Computed values

crystal, system, method, Ge–Se_LG distance (LG: leaving group) [Å], unsigned wavenumber of the imaginary mode [1/cm], d(Ge–O) of the forming bond [Å], angle between the forming bond and the leaving-group bond [°]
transition state for aqueous cleavage of the Ge-Se bond in the GeH₂(OH)-SeGeH₃ cluster model of GeSe by OH⁻, "3 further explicit waters, etchant at 1 mol/L, direct path with no adduct; at this point: Ge-O forms, Ge-Se breaks and H transfer", B3LYP-D4/C-PCM, 2.521, 633, 2.262, 179